Formula & Space group & Method & Plasma frequency ω$_p$ [eV] & rms Fermi velocity ⟨v_F²⟩^(1/2) [×10⁵ m/s] & Figure of merit ρ$_{0λ}$ [×10⁻¹⁶ Ω m²] & Plasma frequency along the direction where it is lowest [eV] & Largest principal plasma frequency [eV] & Best-axis ρλ [×10⁻¹⁶ Ω m²] \\
\hline
GaBaAs & No. 12 & r2SCAN+rVV10 & 1.54 & 4.10 & 88.3 & 1.26 & 1.71 & 69.9 \\